DFT results

When the band of the Ge-O stretch of O bonded to Ge and Hf (mixed with the Hf-O stretch of O bonded to Ge and Hf; motion of the slab's own bonds; the lower in wavenumber of 2 such; one mode per cell) at the reacting site after the step O-H* + Hf(NMe2)4 → O-Hf(NMe2)3* + HNMe2 on (2×1)-reconstructed Ge(100) surface with each dimer capped by one OH and one H and all OH on the same side of the row (simulation cell of 1.3 nm²) is calculated with DFT (PBEsol) (remark: the product may have lower forms), the ⟨d⟩ of the stretching bonds is 1.775 angstrom.